Calculated properties

With BLYP, we obtain for tetragonal Co2CuAl3(101) (P4/mmm, tetragonal) (13.4 Å thick film) a DOS within ~0.2 eV of EF of 0.546 states/eV per atom.